DFT results

According to r2SCAN, rhombohedral Co4NiSi9W in R3m has a volume of 12.9 Å³ per atom. At the PET-OMat-S (machine-learned potential) level, tetragonal GdTe2 in P4/nmm (uniaxially strained by +1% along [001]) shows a volume of 30.2 Å³ per atom. According to SevenNet-l3i5 (machine-learned potential), tetragonal BaC5LaTi2 in P4/mmm has a volume of 16.0 Å³ per atom. According to PBEsol, double perovskite La2LiNbO6 (-2.4% isotropic strain within the (001) plane) has a volume of 12.4 Å³ per atom. According to PBEsol, NbCu7 in Fm-3m has a volume of 12.4 Å³ per atom. According to SCAN, tetragonal NiPt5Zn4 in P4/mmm has a volume of 13.6 Å³ per atom. According to r2SCAN, orthorhombic Rh5Ta in Cmmm (+1% isotropic strain within the (010) plane) has a volume of 14.4 Å³ per atom. According to PET-OMat-S (machine-learned potential), tetragonal Al3CuPr in I4mm has a volume of 19.3 Å³ per atom.